Computed values

rhombohedral ordered In0.5Al1.5O3 (space group R3)
functional: r2SCAN
formation enthalpy: -2.88 eV/atom

Ru2SnSeS2 (space group Pc)
functional: SevenNet-0+D3(BJ) (machine-learned potential)
formation enthalpy: -0.55 eV/atom

SnSi3O8 (space group C2)
functional: SevenNet-0 (machine-learned potential)
formation enthalpy: -2.46 eV/atom

normal spinel MgAl2O4
functional: PBEsol
formation enthalpy: -3.10 eV/atom
measured: formation enthalpy = -549.5 kcal/mol (spinel, 298.15 K, activity-corrected Al-Mg melt equilibrium)

monoclinic Pt2CoNiSi4 (space group Pm)
functional: PBEsol
remark: doubtful: it includes the strain energy of another functional's geometry
formation enthalpy: -0.65 eV/atom

monoclinic LiGaSiO4 (space group C2/m)
functional: PBEsol
formation enthalpy: -2.36 eV/atom

TaCu (space group Pm-3m)
functional: LAK
formation enthalpy: 0.20 eV/atom

TaWMo2Si8 (space group I-4m2)
functional: AM05
formation enthalpy: -0.59 eV/atom